First-principles data

Within DFT-LDA, GeGa2S4 (space group I-4m2, #119) is found to have a density of electronic states g(E) within roughly 0.2 eV on either side of the Fermi level of 0.232 states/eV per atom. Within r²SCAN, RhCu (space group Cmmm, #65) (at a pressure of 6 GPa) is found to have a density of electronic states g(E) within roughly 0.2 eV on either side of the Fermi level of 1.164 states/eV per atom and a mean carrier speed at the Fermi energy of 3.732 10⁵ m/s. corundum-type Ti2O3 (space group R-3c, #167) (+2% equibiaxial strain in (10-10), other strain components zero) was studied in GGA-PBE (remark: doubtful), where its density of electronic states g(E) within roughly 0.2 eV on either side of the Fermi level equals 0.463 states/eV per atom. Within GGA-PBE, FePdB2 (space group I-4m2, #119) (constrained to the FeNiB2 lattice) is found to have a density of electronic states g(E) within roughly 0.2 eV on either side of the Fermi level of 0.568 states/eV per atom, a spin polarization near the Fermi level of -70.84 % and a highest spin moment of any atom of 0.684 Bohr magnetons. NiSi (space group Pmmn) (+1.5% uniaxial strain along [010]) was studied in WC, where its density of electronic states g(E) within roughly 0.2 eV on either side of the Fermi level equals 0.272 states/eV per atom and its mean carrier speed at the Fermi energy equals 5.773 10⁵ m/s. Within rSCAN, CoNi3Ge2Si2 (space group Pm, #6) is found to have a density of electronic states g(E) within roughly 0.2 eV on either side of the Fermi level of 0.284 states/eV per atom. A sheet of SnCdSeTe (on the lattice of SnGeSeTe) was studied in DFT-LDA, where its density of electronic states g(E) within roughly 0.2 eV on either side of the Fermi level equals 0.174 states/eV per atom. Within GGA-PBEsol, CsCl-type RuSi (space group Pm-3m, #221) is found to have a density of electronic states g(E) within roughly 0.2 eV on either side of the Fermi level of 0.116 states/eV per atom, an unscreened plasma energy averaged over polarisation directions of 5.714 eV and an orientation-averaged ρλ product of 17.31 10⁻¹⁶ Ω m². theta-TaN (space group P-6m2, #187) was studied in LDA (VWN)+SOC, where its density of electronic states g(E) within roughly 0.2 eV on either side of the Fermi level equals 0.027 states/eV per atom. Within GGA-PBEsol, In4Te2SeS (space group I-4m2) (+4.5% biaxial strain in the (001) plane, other dimensions held) is found to have a density of electronic states g(E) within roughly 0.2 eV on either side of the Fermi level of 0.439 states/eV per atom and a mean in-plane normal stress in the tension-positive convention of 3.922 GPa. Mn2NCl (space group P3m1) was studied in GGA-PBE, where its density of electronic states g(E) within roughly 0.2 eV on either side of the Fermi level equals 0.802 states/eV per atom, its mean carrier speed at the Fermi energy equals 1.857 10⁵ m/s, its spin polarization near the Fermi level equals 63.90 % and its highest spin moment of any atom equals 2.529 Bohr magnetons. LuCu2In (space group Fm-3m, #225) (constrained to the LuAu2In lattice) was studied in RPBE, where its density of electronic states g(E) within roughly 0.2 eV on either side of the Fermi level equals 0.422 states/eV per atom and its mean carrier speed at the Fermi energy equals 7.197 10⁵ m/s. SnGe (space group P63mc, #186) was studied in r²SCAN, where its density of electronic states g(E) within roughly 0.2 eV on either side of the Fermi level equals 0.018 states/eV per atom. YPbPS (space group P4/mmm, #123) (-4.5% (001) biaxial strain) was studied in r2SCAN+rVV10, where its density of electronic states g(E) within roughly 0.2 eV on either side of the Fermi level equals 0.049 states/eV per atom, its elastic strain energy equals 77.70 meV/atom and its mean in-plane normal stress in the tension-positive convention equals -12.59 GPa. Ti3Co3Ge2Si (space group P-6, #174) (+2% (0001) biaxial strain) was studied in rSCAN, where its density of electronic states g(E) within roughly 0.2 eV on either side of the Fermi level equals 0.837 states/eV per atom. Within GGA-PBE, K2CuFeF6 (space group P4/mmm, #123) is found to have a density of electronic states g(E) within roughly 0.2 eV on either side of the Fermi level of 0.302 states/eV per atom, a spin polarization near the Fermi level of -64.15 % and a highest spin moment of any atom of 3.678 Bohr magnetons.